Calculated properties

Within a thermal average over PBEsol's bands (fitted to HSE06's, with spin-orbit coupling), CdSiP2 (I-42d) is found to have a m*_cond (electrons) of 0.35 m₀.
Within a thermal average over PBEsol's bands (fitted to HSE06's), BaHfN2 (P4/nmm) is found to have a m*_cond (electrons) of 0.30 m₀.